First-principles data

When Fdd2 Au2O3(010) on Pm-3m RbCaF3(110) is calculated with r2SCAN+rVV10, the W<sub>sep</sub> is 1.49 J/m^2, the minimum interfacial distance is 2.01 Å and the interfacial dipole is 1.28 eV.

When Ca<sub>3</sub>PN (110) on a TbNiSb (110) substrate is calculated with r2SCAN+rVV10, the W<sub>sep</sub> is 1.37 J/m^2, the minimum interfacial distance is 2.87 Å and the interfacial dipole is -1.41 eV.

We ran r2SCAN+rVV10 on GeSb<sub>2</sub>Te<sub>4</sub> (0001) on a KF (100) substrate and found that its W<sub>sep</sub> is 0.17 J/m^2, its minimum interfacial distance is 3.62 Å and its interfacial dipole is 0.41 eV.

We ran r2SCAN+rVV10 on hexagonal Co (0001) on a cubic SrZrO<sub>3</sub> (100) substrate (remark: this method failed a lab check: work of separation) and found that its W<sub>sep</sub> is 1.37 J/m^2.